Simulation summary

NaHF2 [R-3m, #166] / PBE / incompressibility 31 GPa
Th3Ru4Os2P6 [I4/mmm] / r²SCAN / incompressibility 146 GPa
AuLi3Na2Sb2 [P63/mmc, #194] / r²SCAN / incompressibility 29 GPa
Cu3CaSi4O12 [Im-3, #204] / r²SCAN / incompressibility 277 GPa
AlVB2O6 [R-3, #148] / r2SCAN+U / incompressibility 216 GPa
Hf2CN4 [P21/c, #14], nonmagnetic calculation / r²SCAN / incompressibility 86 GPa
InAuTb [P63/mmc, #194], nonmagnetic calculation / r²SCAN / incompressibility 86 GPa
ellisite (Tl3AsS3) [R3m] / r²SCAN / incompressibility 19 GPa